- α-quartz SiO2 (P3221), Al on Si's site next to interstitial Li, charge -1, spin 1/2, about C1 symmetry, nucleus: Si with 4 O at 1.65 to 1.73 Å, with the most spin: PBEsol on HSE06 geometries (remark: this charge is never the stable one) net spin on the atom (in its Voronoi cell) 0.291 electrons
- OH–Si(111) with one OH on every atop site, band of the rock of CH3 bonded to Si (the highest in wavenumber of 3 such; 3 modes per cell) at the reacting site after the step O-H* + SiMe3(NMe2) → O-SiMe3* + HNMe2, computational cell 1.2 nm² in area: r2SCAN+rVV10 (remark: an idealized termination; the product may have lower forms) harmonic wavenumber (intensity-weighted mean) 858 cm-1, harmonic wavenumber with D in place of H 740 cm-1
- Cl_O defect in a-In-Zn-O (In/Zn = 1/1), charge +1, as a chloride ion, with Cl bonded to In at 2.54 Å, In at 2.56 Å, In at 2.72 Å: r²SCAN (remark: a learned potential made the glass) highest harmonic wavenumber of the defect's atoms, with the host held 302 cm-1, Bader charge of that Cl -0.65 e
- polar Pca2₁ phase of ZrO2 with 6.25 cat.% Ta and N on 3.12% of anion sites, unstressed, a single quasi-random Zr30Ta2O62N2 supercell, uniform P reversal in which polar and spacer layers trade places: r2SCAN+rVV10 (remark: not checked against measurements; the band's highest image may be no saddle; another path to the same state is lower) switching barrier 95.4 meV per formula unit
- WO3 (amorphous), reaction W-O + HCl → W-Cl + H-O of one molecule with one W-O bond, at one 1.7 Å bond picked for a low transition state, with the attacked W bonded to 5 O, and the leaving O to 1 W: r2SCAN on r2SCAN+rVV10 geometries (remark: the same calculation in r2SCAN+rVV10 missed its lab check on reaction energies; a learned potential made the glass; other bonds change too; its cells are open ones, with large voids; the search is unsure in glasses with a metal; the attacked bond doesn't fully break) reaction energy (from the free gas and the empty glass, negative if favourable) -0.83 eV
- zinc-blende Si0.5Ge0.5, interstitial zinc, an ordered alloy, charge +1, spin 1/2, about Td symmetry, nucleus: Si with 4 Ge at 2.40 Å, 9.91 Å from the atom with the most spin, mean of 12 alike: PBEsol on HSE06 geometries (remark: another electronic state than HSE06's; not a gapped ground state in this method; the isotropic part lacks core polarization) isotropic ²⁹Si hyperfine coupling a 0.09 MHz, axial ²⁹Si hyperfine coupling b (A∥ = a + 2b) 0.01 MHz
- reaction RuO(cymene)* → Ru(cymene)* + O* on Ru(10-11), cymene: p-cymene: RPBE//rev-vdW-DF2 (remark: an adsorbate's ring lies on the surface, and has nearly left its metal) activation barrier from the adsorbed reactant 0.35 eV
- Co diffusion along the coincident-site Cu(111)/Si3N4(0001) heterointerface (β-Si3N4), 9:1 surface unit cells, twist angle 0°, in-plane strain in Si3N4 of -0.3% and -0.3%: r²SCAN (remark: this method missed its lab check; an idealized interface) migration barrier of the pair of substitutional Co and a vacancy on Cu sites (along [-101]) 1.18 eV, migration barrier of the pair of substitutional Co and a vacancy on Cu sites (along [1-21]) 1.18 eV, migration barrier of the Co interstitial or interstitialcy (along [-101]) 1.65 eV, migration barrier of the Co interstitial or interstitialcy (along [1-21]) 1.65 eV
- C_i near the interface of nitrided SiO2 with polar-face 4H-SiC, 0.4 Å into the 4H-SiC from interface 1, the Si face, (0001), of 4H-SiC against nitrided SiO2, bonded to 4 Si at charge +2, bonded to 4 Si at charge -2, Fermi level at the VBM of 4H-SiC, against graphite: r²SCAN (remark: one site in one model; the defect moves or rebonds away from this site; a charge may be bound only by the small cell; its depth differs with its charge; not checked against measurements) formation energy (charge +2) 4.48 eV
- Rh (Fm-3m), solute Ru on the (111) surface, unreconstructed, with the B step (close-packed, with a triangular microfacet), on the vicinal (332) surface with terraces 12.3 Å wide, one Ru per 8.0 Å of step, with Ru in place of a top-layer Rh atom at the step's foot: GGA-PBEsol magnetic moment of Ru 0.0 μB
- amorphous ternary oxide containing gallium and zinc in a mole ratio of 2 to 1, Ga atom (bonded to 5 O at 1.84 to 2.34 Å), quenched structure 5, no defects: r2SCAN with semicore states (remark: such values missed their lab check; a learned potential made the glass) quadrupole coupling C_Q of ⁷¹Ga 28.1 MHz
- bilayer of GaSe-type GaInSe2 (Se-In-Ga-Se from the bottom) on SnSe2 in AbC AbbA stacking, stacking notation starts at the bottom, capitals mark anions, common in-plane lattice imposed on the layers: rev-vdW-DF2 (remark: not checked against measurements; sensitive to the choice of valence shells) interlayer spacing between the facing atomic planes 2.986 Å
- the reaction Si3H8* + F* → SiH3SiH2SiH2* + HF* on Si-terminated Mo3Si(110) precovered with 14.8 F per nm², 1.35 nm² cell: harmonic transition-state theory on rev-vdW-DF2 (remark: this method missed its lab check on clean surfaces' barriers; the surface itself rearranges; the layer rearranges into a lower form than its reference; it may split as it lands; the layer has a lower arrangement that the search missed; the barrier may be too high, as the path starts above the reactants' lowest state; the layer rearranges into a higher form than its reference, and a lower one may exist; may include a further rebuilding of the surface) log10 of the forward rate constant in s⁻¹ (200 °C, per site at unit coverages) -15.0, log10 of the forward rate constant in s⁻¹ (300 °C, per site at unit coverages) -10.6, log10 of the forward rate constant in s⁻¹ (400 °C, per site at unit coverages) -7.5
- ordered Hf0.5Zr0.5O2 (Pc), complex formed by hafnium-site tantalum and interstitial hydrogen, polar orthorhombic phase, Hf and Zr in alternate (001) planes, charge +1, spin 1/2, about C1 symmetry, nucleus: O with 1 Ta at 2.05 Å, 1 Zr at 2.15 Å, 1 Hf at 2.17 Å and 1 H at 2.18 Å, 2.05 Å from the atom with the most spin: HSE (remark: this charge is never the stable one) net p spin on the atom (in its PAW sphere) 0.004 electrons
- Hhfac adsorbed on Al/Cu-terminated θ-CuAl2(101), Hhfac: hexafluoroacetylacetone (enol): optB88-vdW//rev-vdW-DF2 (remark: the same calculation in rev-vdW-DF2 missed its lab check) adsorption energy (negative if bound) -2.05 eV, formation energy (against H2O(g), CH4(g), HF(g) and H2(g)) 7.49 eV
- antipolar orthorhombic (Pbca) Hf0.5Zr0.5O2 with Al on 12.5% of the cation sites and W on 6.25% of the cation sites, stress-free, one quasi-random Hf13Zr13Al4W2O64 cell: r²SCAN (remark: not checked against measurements) shortest edge of the pseudocubic cell 4.978 Å, middle edge of the pseudocubic cell 5.037 Å, longest edge of the pseudocubic cell 5.198 Å